{"formula": "Y6Al2O", "sg": "Fm-3m, no. 225", "xc": "HSEsol", "remark": "doubtful: the average over energy may be far from the value at the Fermi level itself, and can even change the other way", "density of states within about 0.2 eV of the Fermi level [states/eV per atom]": 0.677}